Within LAK on r2SCAN geometries, an H atom (neighbours Zn at 1.73 Å (which has 4 O), In at 1.87 Å (5 O); nearest O at 2.46 and 2.60 Å) at interstitial H (charge -1; as H on metal; nearest metals Zn at 1.7 Å, In at 1.9 Å, Zn at 2.6 Å, Ga at 2.8 Å and Ga at 3.0 Å) in amorphous InGaZnO4 (cooled at 270 K/ps) (remark: such values missed their lab check, which had only other elements; a learned potential made the glass; usually not the lowest form at this charge) is found to have a quadrupole coupling C_Q of ²H of 0.059 MHz and a field-gradient asymmetry η of 0.28.